First-principles data

Within G0W0@ωB97X-D3(BJ)//ωB97X-D3(BJ), gaseous Sn(OH)(Me-amd) (name: (N,N'-dimethylacetamidinato)(hydroxo)tin) (remark: not checked against measurements) is found to have an EB of occupied level 14 (numbered from the HOMO, degenerate levels grouped) of 15.9 eV, an EB of occupied level 15 (numbered from the HOMO, degenerate levels grouped) of 16.5 eV, an EB of occupied level 16 (numbered from the HOMO, degenerate levels grouped) of 16.7 eV, an EB of occupied level 17 (numbered from the HOMO, degenerate levels grouped) of 17.7 eV, an EB of occupied level 18 (numbered from the HOMO, degenerate levels grouped) of 21.4 eV and an EB of occupied level 19 (numbered from the HOMO, degenerate levels grouped) of 23.2 eV.